With PBE, we obtain for a neutral Mo vacancy (site 4 of 4) in Mo5Nb3N8 in Pmm2 (32-atom supercell) a mean outward shift of the defect site's first shell of neighbours of 0.049 Å and a largest shift of a host atom of 0.185 Å.